Simulation summary

TASK run on an O vacancy with 2 N in place of 2 O beside it near the interface of amorphous SiO2 on amorphous InGaZnO4, 0.3 Å into the amorphous SiO2 from interface 1 (remark: one site in one model; a metastable level in HSE06; involves a charge at which two N have bonded as N2 or its anion; the defect moves or rebonds away from this site; includes a wider rearrangement of the stack; an unsure charge correction; the same calculation in HSE06 missed its lab check) finished: ε(+4/+3) − E_VBM, a-InGaZnO₄ = 1.49 eV, ε(+3/+2) − E_VBM, a-InGaZnO₄ = 2.23 eV
DFT-HSE06 run on defect complex of an oxygen vacancy and an added sulfur atom near the a-HfO₂/a-InGaZnO₄ heterointerface, 0.0 Å into the a-HfO₂ from interface 1 (remark: one site in one model; the glass itself may hold the carrier; the defect moves or rebonds away from this site; includes a wider rearrangement of the stack; this method missed its lab check) finished: ε(+6/+4) − E_VBM, a-InGaZnO₄ = 2.29 eV, ε(+6/0) − E_VBM, a-InGaZnO₄ = 2.28 eV
HISS run on Fe_Ga near the a-Al₂O₃/a-InGaZnO₄ interface, z = 0.4 Å into a-InGaZnO₄ (z = 0 at interface 2), bonding neighbors: 5 O (remark: one site in one model; the glass itself may hold the carrier) finished: ε(0/-1) − E_VBM, a-InGaZnO₄ = 3.18 eV